{"compound": "Pb₃Se₄Sn", "space_group": "#123", "system": "+0.8% uniaxial strain along [110]", "method": "HSE06", "theoretical energy band gap [eV]": 0.4}
{"compound": "GaInS₂", "space_group": "#31", "method": "PET-OMAD-S (machine-learned potential)", "lowest zone-center optical phonon frequency (negative if imaginary) [cm⁻¹]": 47.26}